Computed values

When a Zn-on-Ni substitution in Pt₅NiP in P4/mmm (1 out of 4) is calculated with DFT (LDA) (remark: doubtful: the cells may be in different spin or electronic states, so their differences needn't come from the stated change), the cell spin magnetic moment is 0.002 Bohr magnetons.